{"compound": "amorphous Al2O3 surface with OH at an areal density of 7.2 nm⁻²", "system": "surface Al atom (bonded to 5 O, and to O of the adsorbate; 1.9 Å below the adsorbate-free surface's top heavy atom) beside intact adsorbed benzaldehyde, surface concentration Γ = 0.90 nm⁻²", "method": "PBEsol ΔSCF on r²SCAN+rVV10 geometries", "remark": "its lab check passed, but had no case like this; one small patch, and a learned potential made the glass; the surface is metastable, as it has a lower form", "Al 2p3/2 BE shift from the substrate signal [eV]": 0.76}